crystal  space group  case  theory  remark  result
amorphous oxide of Ga and Zn in the atomic ratio 1:1  -  Zn atom (bonded to 4 O; 3.75 Å from the defect) at an O vacancy holding two H (charge +2; as one H on metal and a hydroxyl; the missing O was bonded to 2 Ga and 1 Zn; nearest metals Ga at 1.7 Å, Ga at 2.1 Å, Zn at 2.2 Å, Zn at 3.3 Å and Zn at 3.5 Å)  DFT (r2SCAN)  not checked against measurements; a learned potential made the glass; without the cell's charged background, about 0.2 eV higher per unit of positive charge; with the core hole its sign may differ  Zn 1s BE shift (initial state only) vs. mean Zn BE of the defect-free film 0.22 eV; initial-state zinc 1s core-electron binding energy minus that of the same atom without the defect 0.36 eV
one Nb adatom on free-standing monolayer h-BN with a four-atom hole (one N and its three neighbours) whose 6 rim atoms each carry one H  -  at the saddle point for penetration through the sheet  r²SCAN+rVV10  -  deformation energy of the sheet 1.13 eV
Si-I  -  complex formed by lithium at an interstitial site and a silicon vacancy, total spin moment of 3 μB in the 0 charge state and 2 μB in the -1 charge state  HISS  the spin is unsure; such values missed their lab check  vertical photoluminescence energy for electron capture at charge 0 0.29 eV; vertical photoionization energy for electron emission from charge state -1 0.71 eV; vertical emission energy for radiative capture of a hole by the defect in charge state -1 0.71 eV; vertical valence-band-to-defect transition energy, initial charge 0 1.13 eV
F_O defect in amorphous InGaZnO$_{4}$  -  oxygen position formerly bound to gallium (1.84 Å), zinc (1.96 Å) and indium (2.19 Å)  DD-PBE0  a learned potential made the glass; not checked against measurements; one site in one model  (-/+) thermodynamic transition level below the conduction band edge -0.90 eV
Sr-substituted rutile TiO$_{2}$ (16-f.u. supercell, 1 Sr_Ti, 1 oxygen vacancy)  -  lowest-energy configuration found, relaxed to zero stress, space group Cm, parent rutile axes with a ≤ b  DFT (LDA)  not checked against measurements; the rutile cell is partly reconstructed; the rutile cell can't hold a distortion that may lower it  lattice parameter a 4.591 Å; unit cell parameter b 4.591 Å; cell parameter along the c axis 2.936 Å; V$_{f}$.u. 30.94 Å3; maximum angular distortion of the unit cell from 90° 1.0 °
reaction H$_{2}$S(g) + e⁻ → SH⁻(g) + H(g)  -  -  PBE0-D3(BJ)//ωB97X-D3(BJ)  not checked against measurements  reaction threshold energy from thermochemistry at 0 K 1.56 eV
native oxide of molybdenum, modeled as amorphous MoO$_{3}$ with 4.1 OH per nm²  -  reaction C3H9OSi* + H2O → C3H10OSi + OH* at a full inhibitor layer of (dimethylamino)trimethylsilane (bound by SiMe3(NMe2) + H* → SiC3H9* + C2H7N; 2.7 per nm²), 1.46 nm² periodic slab model  r²SCAN+rVV10  this method missed its lab check on layers' densities and losses; one patch of a glass that a learned potential made  final-state energy with products adsorbed, relative to reactants at infinite separation -0.07 eV; reaction energy including product desorption, relative to the separated reactants 0.73 eV; desorption energy E$_{des}$ of the gas-phase product 0.80 eV
dissociative electron ionisation of an isolated NiCl$_{2}$(NH$_{3}$) molecule giving neutral NiCl(NH$_{3}$), Cl⁺ and 2 outgoing electrons  -  -  B2GP-PLYP-D3(BJ)//ωB97X-D3(BJ)  not checked against measurements  reaction threshold energy from thermochemistry at 0 K 15.66 eV
3C-SiC  F$\bar{4}$3m, no. 216  zirconium on the carbon site, relaxed off-site Zr, interstitial–vacancy-like configuration, defect charge +2, excluding scattering by free electrons and holes  r²SCAN + T-matrix and Boltzmann transport  this method missed its lab check on dopants that give free carriers; the defect's scattering is probably a little low; may not be converged in the phonon mesh; rough, as it's largely extrapolated to long waves  phonon thermal conductivity at 300 K and a defect density of 1 × 10²¹ cm⁻³ 55.2 W/(m·K)
zinc-blende BP  -  oxygen at an interstitial site, atoms exchanged with reservoirs of the pure elements  rev-vdW-DF2 with HSE06 band edges  a lower state may be missing; not checked against measurements  energy of defect formation with the Fermi level at the gap centre -0.11 eV; most stable charge state with the Fermi level at midgap 0.00 e
amorphous oxide of In and Ga in the atomic ratio 3:1  -  In atom (bonded to 6 O; to 7 O without the defect; 3.95 Å from the defect) at interstitial H (charge +1; as a hydroxyl; nearest metals In at 2.5 Å, In at 2.7 Å, In at 2.7 Å, Ga at 2.8 Å and Ga at 2.9 Å)  DFT (r2SCAN)  not checked against measurements; a learned potential made the glass; includes a lasting rearrangement of the glass; without the cell's charged background, about 0.2 eV higher per unit of positive charge; with the core hole its sign may differ  In 1s BE shift (initial state only) vs. mean In BE of the defect-free film 0.15 eV; initial-state indium 1s core-electron binding energy minus that of the same atom without the defect 0.01 eV
fluorine-functionalized amorphous HfO$_{2}$ at a coverage of 6.7 F/nm²  -  inhibitor layer of butanethiol (bound by BuSH + F* → C4H9S* + HF), 1.19 nm² periodic slab model  r²SCAN+rVV10  this method missed its lab check on layers' densities and losses; one patch of a glass that a learned potential made; sensitive to the site; the full layer is unfavourable at 200 °C and 100 Pa; the slab has a lower form; this layer may not form  saturation packing density, limited by available sites or by a loss of over 0.8 eV in energy gain relative to the first molecule 4.2 molecules per nm²
SiH$_{2}$I$_{2}$ on δ-Ni$_{2}$Si(100), Ni-terminated, in the b < a < c axis setting  -  -  r²SCAN+rVV10//rev-vdW-DF2  the same calculation in rev-vdW-DF2 missed its lab check; an adsorbate has partly split; some starts fell apart, so it may be short-lived  energy of adsorption (negative = exothermic) -2.85 eV; formation energy E$_{f}$ with respect to gaseous HI, SiH$_{4}$ and H$_{2}$ -4.26 eV
gas-phase dissociative ionization e⁻ + Mo(MeCp)(NO) → Mo(MeCp)⁺ + NO + 2 e⁻  -  -  ωB97M-V//ωB97X-D3(BJ)  not checked against measurements; a ground state's spin is unsure  reaction threshold energy from thermochemistry at 0 K 8.76 eV
the gas-phase ion-pair formation e⁻ + ZrCpBr2 → ZrCpBr⁺ + Br⁻ + e⁻  -  -  B2GP-PLYP-D3(BJ)//ωB97X-D3(BJ)  not checked against measurements  reaction threshold energy from thermochemistry at 0 K 7.64 eV
O at the coincidence interface of Ru(0001) with O-terminated α-quartz SiO2(0001)  -  most stable site, one solute atom per 0.82 nm², matched at 13:4 surface cells, rotated by 13.9°, SiO2 strained by -0.9% and -0.9%  DFT (r2SCAN)  an idealized interface, with no sites tried inside the SiO2  distance from the O solute to the nearest Ru atom 1.95 Å; d$_{min}$(O-O) at the solute 2.53 Å; net atomic charge of the O solute (Bader) -0.86 e; Voronoi polyhedral volume of the O solute atom 13.5 Å3
tetragonal P4mm PbTiO$_{3}$(001) ferroelectric capacitor with Pd(001) electrodes under short-circuit boundary conditions  -  17 cation planes thick, ending in TiO2, fcc Pd strained to fit the film, abrupt single-domain model  RPBE on r²SCAN+rVV10 geometries  the same calculation in r2SCAN+rVV10 missed its lab check; carriers spilled into the film in r2SCAN+rVV10, so barriers and fields reflect a pinned band edge, not the interface; includes any change in the interface's bonding  change in electron Schottky barrier height on polarization reversal (P away from minus toward the electrode) 1.03 eV
the gas-phase reaction BCl2(iPr-amd) → BCl2 + iPr-amd  -  iPr-amd: N,N'-diisopropylacetamidinato  a collision-limit estimate on ωB97M-V//PBE0-D3(BJ)  not checked against measurements  maximum possible log10 k∞ at 200 °C, k∞ in s⁻¹ -38.6; maximum possible log10 k∞ at 300 °C, k∞ in s⁻¹ -28.3; maximum possible log10 k∞ at 400 °C, k∞ in s⁻¹ -21.0
amorphous SiBCN with 8% H (modelled as Si28B24N54C8H10)  -  reaction B-N + HF → B-F + H-N of one molecule with one B-N bond, at one 1.43 Å bond picked as typical, with the attacked B bonded to 3 N, and the leaving N to 3 B at angles of 111° and 123° to the bond  PBE0-D3(BJ) on r²SCAN+rVV10 geometries  the glass is a bond-switching model; this glass's gap and easiest reactions may be those of defects; the attacked bond doesn't fully break  computed band gap E$_{g}$ at Γ for the transition structure 4.11 eV; computed band gap E$_{g}$ of the simulation cell (Γ point, product) 4.11 eV
Co at the Σ3 (111)[1-10] symmetric tilt grain boundary in bcc Nb  -  one solute atom per 0.76 nm²  DFT (r2SCAN)  only its sign was checked against measurements; a lower structure of the clean boundary exists; the host has moments that may be an artifact  Rice-Wang strengthening energy per solute atom (positive = strengthening, negative = embrittling), solute left at its as-cleaved site 0.56 eV; change in ideal work of separation per area, solute remaining where cleavage leaves it 0.12 J/m2
C2 surface species on a NbSi$_{2}$(10$\bar{1}$2) slab with silicon termination  -  -  RPBE//rev-vdW-DF2  the same calculation in rev-vdW-DF2 missed its lab check  formation energy relative to CH$_{4}$(g) and H$_{2}$(g) 3.87 eV
cuprite (Cu$_{2}$O)  -  magnesium on the copper site  DD-RSH-CAM  this method missed its lab check on levels  zero-phonon line for hole capture in charge state 0 1.66 eV; E$_{rel}$ (h⁺ capture at q = 0) 0.07 eV; luminescence band maximum for radiative capture of a hole by the defect with charge 0 1.59 eV; full width at half maximum of the emission band at 300 K for hole capture at charge 0 0.14 eV
gas-phase reaction Sc(MeCp)3 → Sc(cyclo[C(CH2)CHCHCHCH])(MeCp) + cyclo[C(CH3)CHCH2CHCH]  -  -  ωB97M-V//PBE0-D3(BJ)  this method missed its lab check on main-group barriers; the saddle lies below the separated products; a bond opens before this saddle, over an unknown barrier  activation enthalpy at 298 K (one step) 191.8 kJ mol⁻¹
m-phase ZrO$_{2}$ with P21/c symmetry  -  polar-phase (001) in-plane lattice, ε$_{∥}$ = 0%, this phase in its lowest-energy epitaxial orientation  r²SCAN+rVV10  -  ECN of Zr 6.7; mean Zr bond length 2.141 Å; ECN of O 3.4; mean O bond length 2.141 Å